crystal & symmetry & case & method & mean electron effective mass [electron masses] \\
\hline
Zn$_3$BeS$_4$ & P3m1, trigonal & +2% biaxial strain in the (11-20) plane & r²SCAN & 0.23 \\
ordered Bi$_2$Se$_{0.5}$Te$_{2.5}$ & - & nanosheet, +2% uniaxial strain along a shortest lattice vector & GGA-PBE & 0.10 \\